Computed values

Calculations on triclinic Ti4Ir3 (P-1, triclinic) with r2SCAN yield an average DOS within approximately ±0.4 eV of the Fermi level of 0.752 states/eV per atom.

Calculations on cubic MoCr4Pt (F-43m, cubic) with r2SCAN yield an average DOS within approximately ±0.4 eV of the Fermi level of 0.907 states/eV per atom.

Calculations on rhombohedral ordered Ta0.5Nb0.5 (R-3m, rhombohedral) with optB88-vdW yield an average DOS within approximately ±0.4 eV of the Fermi level of 0.954 states/eV per atom and a mixing energy relative to Nb and Ta in the Fd-3m structure of -15.30 meV atom⁻¹.

With PBEsol, we obtain for C15 YbFe2 (Fd-3m, cubic) (remark: doubtful) an average DOS within approximately ±0.4 eV of the Fermi level of 1.071 states/eV per atom.

With rev-vdW-DF2, we obtain for Ga replacing In in triclinic Pt4Pd5In4 (P-1, triclinic) (1 of 8 replaced) an average DOS within approximately ±0.4 eV of the Fermi level of 0.439 states/eV per atom.

With r2SCAN, we obtain for a neutral Ag-site vacancy (4-fold site) in tetragonal Ba2Ag6As5 (I4/mmm, tetragonal) (26-atom supercell) an average DOS within approximately ±0.4 eV of the Fermi level of 0.264 states/eV per atom.

Calculations on Au replacing Co in tetragonal TiVMoCo (P4mm, tetragonal) (1 of 8 replaced) with r²SCAN+rVV10 yield an average DOS within approximately ±0.4 eV of the Fermi level of 0.897 states/eV per atom.

Calculations on Ba replacing La (8-fold site) in monoclinic La4CuO7 (C2/m, monoclinic) (1 of 12 replaced) with r²SCAN+SOC yield an average DOS within approximately ±0.4 eV of the Fermi level of 0.056 states/eV per atom.

With r2SCAN, we obtain for tetragonal Co4Ni (I4/m, tetragonal) an average DOS within approximately ±0.4 eV of the Fermi level of 0.892 states/eV per atom, a DOS spin polarization near EF of -71.36 %, a G_VRH of 86.28 GPa, an aggregate Young's modulus Y (VRH) of 228.2 GPa, an elastic stiffness constant C11 of 299.5 GPa and an elastic stiffness constant C12 of 151.6 GPa.

With mBEEF, we obtain for Sc6Ir5Pt (Cmmm) an average DOS within approximately ±0.4 eV of the Fermi level of 0.319 states/eV per atom.

Calculations on neutral La on the Ni site (6-fold site) in hexagonal LaZrNi8B2 (P6/mmm, hexagonal) (36-atom supercell) with vdW-DF yield an average DOS within approximately ±0.4 eV of the Fermi level of 0.574 states/eV per atom.

With r²SCAN+SOC, we obtain for a neutral Hf-site vacancy in tetragonal HfTiIr4Zn2 (P4/mmm, tetragonal) (32-atom supercell) an average DOS within approximately ±0.4 eV of the Fermi level of 0.312 states/eV per atom.

With r²SCAN+SOC, we obtain for Zr replacing Hf in tetragonal Hf2Zn (I4/mmm, tetragonal) (1 of 18 replaced) an average DOS within approximately ±0.4 eV of the Fermi level of 0.646 states/eV per atom.

With r2SCAN, we obtain for tetragonal Co3Pd (I4/mmm, tetragonal) an average DOS within approximately ±0.4 eV of the Fermi level of 0.778 states/eV per atom, a DOS spin polarization near EF of -68.35 % and a highest spin moment of any atom of 2.085 μ_B.

Calculations on P substituting for C (site 4 of 6) in Ta4NbV3C8 (Pmm2) (1 in 16) with rMS-RPBEl yield an average DOS within approximately ±0.4 eV of the Fermi level of 0.397 states/eV per atom.

With r2SCAN, we obtain for neutral vanadium on the Ir site (site 2 of 2) in hexagonal VMoIr6 (P-6m2, hexagonal) (24-atom supercell) an average DOS within approximately ±0.4 eV of the Fermi level of 0.610 states/eV per atom.

Calculations on a neutral Hf-site vacancy (site 1 of 3) in tetragonal Hf5CuZn4 (P4/mmm, tetragonal) (40-atom supercell) with PBEsol yield an average DOS within approximately ±0.4 eV of the Fermi level of 0.824 states/eV per atom.

Calculations on SnPt7Al4 (Cm) (close pair) with r²SCAN+SOC yield an average DOS within approximately ±0.4 eV of the Fermi level of 0.305 states/eV per atom.

With LDA, we obtain for S substituting for O in CaNi3O4 (Pm-3n) (1 in 16) an average DOS within approximately ±0.4 eV of the Fermi level of 0.452 states/eV per atom.

With optB88-vdW, we obtain for Al replacing Sn in trigonal TiSnTaSe6 (P3m1, trigonal) (1 of 4 replaced) an average DOS within approximately ±0.4 eV of the Fermi level of 0.411 states/eV per atom.

Calculations on Ni replacing Pt in cubic Ra2ScPtO6 (Fm-3m, cubic) (1 of 4 replaced) with HSE06 (remark: doubtful: the cells may be in different spin or electronic states, so their differences needn't come from the stated change) yield an average DOS within approximately ±0.4 eV of the Fermi level of 0.177 states/eV per atom.

Calculations on Ti2GaC MAX phase with r²SCAN+D3(BJ) yield an average DOS within approximately ±0.4 eV of the Fermi level of 0.354 states/eV per atom.

Calculations on MnFeNi6 (P4/mmm) with r2SCAN yield an average DOS within approximately ±0.4 eV of the Fermi level of 0.514 states/eV per atom, a DOS spin polarization near EF of -41.41 % and a highest spin moment of any atom of 3.605 μ_B.

With HSE06, we obtain for Pb replacing Sb in rhombohedral LaYSbTe (R3m, rhombohedral) (1 of 7 replaced) an average DOS within approximately ±0.4 eV of the Fermi level of 0.347 states/eV per atom.